Computed values

Compound; System; Theory; Remark; Trap energy ET − EV for the +6/+5 transition, with respect to the a-InGaZnO4 valence band [eV]; Trap energy ET − EV for the +5/+3 transition, with respect to the a-InGaZnO4 valence band [eV]
C on O's site with added H near the interface of amorphous SiO2 on amorphous InGaZnO4; 6.4 Å into the amorphous InGaZnO4 from interface 2; r²SCAN; "one site in one model; one charge is only metastable; the glass itself may hold the carrier; includes a wider rearrangement of the stack; an unsure charge correction; its depth differs with its charge; the same calculation in HSE06 missed its lab check"; -0.73; 1.95